Computed values

PBEsol predicts that a (100)-oriented film of RbIn$_{4}$I$_{5}$ (approx. thickness: 11 Å, orientation: {310} (parent cubic basis), substitution: Li for outermost In) has a valence band maximum below the vacuum level of 4.7 eV.
HSE06 predicts that a (001)-oriented surface of NbMo$_{2}$ [I4/mmm, #139] (4.8-Å-thick slab) has an average DOS within approximately ±0.2 eV of the Fermi level of 1.416 states/eV per atom.
HSE06 gives Na$_{3}$AgTe$_{4}$O$_{14}$ [C2/m, #12] (remark: doubtful: it includes the strain energy of another functional's geometry) a mixing energy relative to Ag$_{2}$Te$_{2}$O$_{7}$ and Na$_{2}$Te$_{2}$O$_{7}$ in the Imma structure of -4.482 meV per atom.
mBEEF predicts that a (100)-oriented surface of CsRbBi$_{2}$S$_{4}$ [C2, #5] (15.7-Å-thick slab) has a conduction band minimum below the vacuum level of 2.8 eV.
HSE03 gives the (100) surface of Ca2In2Bi3 [C2/m] (8.1 Å film) an average DOS within approximately ±0.2 eV of the Fermi level of 0.632 states/eV per atom.
LDA predicts that YPd$_{5}$Te [P4/mmm, #123] has an average DOS within approximately ±0.4 eV of the Fermi level of 0.365 states/eV per atom.
PBEsol gives Li3Zn5Ag6 [Amm2] (remark: doubtful: it relaxed to a cell whose proportions differ from the given one's by over 8%) an average volume per atom of 15 Å^3/atom.
TASK predicts that a (100)-oriented surface of Zr$_{3}$Se$_{2}$ [I4/mmm, #139] (7.3-Å-thick slab) has an average DOS within approximately ±0.2 eV of the Fermi level of 0.950 states/eV per atom.
r2SCAN gives the (010) surface of MgY3Ir2RhZn2 [Amm2] (6.2 Å film) a calculated energy band gap of 0.0 eV.
PBEsol+DMFT gives a Mn substitutional on Cd in CdSe [Fm$\bar{3}$m, #225] (substituted fraction x = 1/16) a largest paramagnetic-state d-shell local moment at long times of 4.460 μ_B and a highest instantaneous on-site magnetic moment of the d electrons of 4.505 μ_B.
r2SCAN predicts that a (001)-oriented surface of Nb [Cccm, #66] (4.8-Å-thick slab) has an average nearest-neighbor distance of 2.632 Å, a film thickness measured between the outermost atomic centers of 2.165 Å and a smallest interatomic separation of 2.632 Å.
PBEsol predicts that a neutral Sr vacancy in SrPdRhGe$_{2}$ [I$\bar{4}$m2, #119] (calculated in a cell of 25 atoms) has an average DOS within approximately ±0.4 eV of the Fermi level of 0.564 states/eV per atom.
r²SCAN+SOC predicts that Zr$_{5}$TaGe$_{4}$ [P4/m, #83] has an average DOS within approximately ±0.4 eV of the Fermi level of 0.599 states/eV per atom.
PBEsol gives a (11$\bar{2}$0)-oriented surface of BeCd$_{4}$SSe$_{4}$ [R3m, #160] (8.2-Å-thick slab) a γ$_{surf}$ of 0.3 J/m^2.
LAK gives Pb$_{3}$Ti$_{2}$SnO$_{9}$ [Cm, #8] an average volume per atom of 13 Å^3/atom.
r2SCAN predicts that a (001)-oriented surface of ScNiGa$_{2}$ [Cmcm, #63] (6.4-Å-thick slab) has a calculated energy band gap of 0.0 eV.